Computed values

[DFT-LDA] Mg3BeGe4P8 in C2, no. 5: mixing energy relative to MgGeP2 and BeGeP2 in the I-42d structure = 39.85 meV per atom